Q: What does r2SCAN meta-GGA give for a neutral N-site vacancy (V_N) (site 1 of 6) in ScAlN2 in Cm, No. 8 (supercell size: 36 atoms)?
A: The average nearest-neighbor outward relaxation at the defect site is 0.072 Å and the maximum displacement of a host atom from its unrelaxed position is 0.096 Å.

Q: What does PET-MAD-S 1.6 (machine-learned potential) give for a neutral N vacancy (next to 2 Al and 2 In) in In2GaAl2N5 in I-4m2 (50-atom cell, from the pure elements)?
A: The formation energy is 2.20 eV.

Q: What does r2SCAN meta-GGA give for a Ta atom occupying a Zn lattice site (Ta_Zn) in chalcopyrite-type zinc tin diphosphide (site fraction 1/8) (remark: doubtful: the moment doesn't fit the electron count, so bands are partly filled on this k-mesh)?
A: The calculated occupied-unoccupied gap is 0.000 eV.

Q: What does HSE06 hybrid DFT give for Pd3Se2 in R32, No. 155?
A: The density of states N(E) averaged over approximately E_F ± 0.2 eV is 0.298 states/eV per atom.

Q: What does DFT (PBEsol) give for the (100) surface of CaZn3Al in I4mm (6.2 Å film)?
A: The surface energy is 1.06 J m⁻².

Task: estimate the r2SCAN meta-GGA result for a Bi atom occupying a Sb lattice site (Bi_Sb) (4-fold site) in Sr2Pd4PSb3 in P-4m2, No. 115 (site fraction 1/12).
Answer: substitution energy 0.59 eV

Q: What does r2SCAN meta-GGA give for a (100) slab of Ti6RuFe (thickness ≈ 11 Å, indexed as {110} in the underlying tetragonal cell, Co substituted for the outermost Fe)?
A: The density of states N(E) averaged over approximately E_F ± 0.2 eV is 1.054 states/eV per atom.

Task: estimate the mTASK result for a neutral Mg-site vacancy (V_Mg) in MgZnO2 in P6_3mc, No. 186 (supercell size: 32 atoms).
Answer: net spin magnetic moment per cell 1.968 μB and maximum spin magnetic moment on a single atom 0.508 μB

Q: What does DFT (PBEsol) give for a neutral Hf-site vacancy (V_Hf) (site 3 of 3) in ScHf5N6 in C2/m, No. 12 (supercell size: 36 atoms)?
A: The density of states N(E) averaged over approximately E_F ± 0.4 eV is 0.217 states/eV per atom.

Task: estimate the rMS-RPBEl result for YAu4 in C2/m (remark: doubtful: it includes the strain energy of another functional's geometry).
Answer: formation energy from the elements -0.62 eV per atom

Q: What does HSE03 give for a (100)-oriented surface of tetragonal Heusler FeRh2Sn (t_film = 8.2 Å)?
A: The calculated energy band gap is 0.00 eV.

Task: estimate the DFT (PBEsol) result for Nb4PdPt5 in Cmmm.
Answer: density of states N(E) averaged over approximately E_F ± 0.4 eV 0.639 states/eV per atom and Nb2Pt3–Nb2Pd3 mixing energy (I4/mmm endmembers as reference) 20.29 meV atom⁻¹

Task: estimate the DFT-LDA result for La8SnBi4Te3 in R-3m, No. 166.
Answer: density of states N(E) averaged over approximately E_F ± 0.4 eV 0.327 states/eV per atom

Q: What does optB88-vdW give for a neutral P-site vacancy (V_P) (site 2 of 2) in Al7P4As3 in P1, No. 1 (supercell size: 28 atoms) (remark: doubtful: the moment doesn't fit the electron count, so bands are partly filled on this k-mesh)?
A: The net spin magnetic moment per cell is 0.833 μB and the maximum spin magnetic moment on a single atom is 0.154 μB.

Task: estimate the DFT (PBEsol) result for a (111)-oriented surface of Mg6Ga2N in Fm-3m, No. 225 (t_film = 9.9 Å).
Answer: density of states N(E) averaged over approximately E_F ± 0.2 eV 0.491 states/eV per atom

Task: estimate the HSE06 hybrid DFT result for TiV3C2As2 in Cm, No. 8 (remark: doubtful: the average over energy may be far from the value at the Fermi level itself, and can even change the other way).
Answer: density of states N(E) averaged over approximately E_F ± 0.4 eV 0.292 states/eV per atom

Task: estimate the MS0 result for a sheet of AuPS2 (remark: doubtful).
Answer: ionization potential 5.02 eV

Task: estimate the HSE06 hybrid DFT result for a (11-20)-oriented surface of HfPdNiAl in P-6m2, No. 187 (t_film = 8.3 Å) (remark: doubtful: it includes the strain energy of another functional's geometry).
Answer: surface energy 2.00 J m⁻²

Task: estimate the r2SCAN+D3(BJ) result for Sc3AgAl3Ge2 in P-62m.
Answer: volume per atom 17.6 Å3/atom

Q: What does HSE06 hybrid DFT give for a neutral H interstitial in Mg4RhCu3 in P4/mmm (32-atom cell)?
A: The density of states N(E) averaged over approximately E_F ± 0.4 eV is 0.314 states/eV per atom.

Task: estimate the r2SCAN meta-GGA result for the (100) surface of Ta4Ru in I4/m (10.8 Å film).
Answer: density of states N(E) averaged over approximately E_F ± 0.2 eV 0.666 states/eV per atom

Task: estimate the r2SCAN meta-GGA result for a neutral Ti-site vacancy (V_Ti) (site 6 of 7) in WTi7Si5Ge3 in Pm, No. 6 (supercell size: 32 atoms).
Answer: density of states N(E) averaged over approximately E_F ± 0.4 eV 0.582 states/eV per atom

Task: estimate the WC result for BaPtPdIn2 in P4/nmm, No. 129 (remark: doubtful: it includes the strain energy of another functional's geometry).
Answer: formation energy from the elements -0.65 eV per atom

Q: What does r2SCAN+SOC give for Y substituting for Ti in Ti2C in Fd-3m (1 in 32)?
A: The substitution energy is 1.64 eV.